{"formula": "perovskite BaZrO3 with 1 Na for Ba and 1 F for O in 8 formula units", "case": "lowest arrangement found, stress-free, space group Amm2, pseudocubic axes a ≤ b ≤ c", "xc": "PBEsol on r2SCAN+rVV10 geometries", "remark": "not checked against measurements", "mean Born effective charge of Zr along a [e]": 6.13, "mean Born effective charge of Zr along b [e]": 6.13, "mean Born effective charge of Zr along c [e]": 5.79, "mean Born effective charge of O along a [e]": -2.95, "mean Born effective charge of O along b [e]": -2.95, "mean Born effective charge of O along c [e]": -2.80}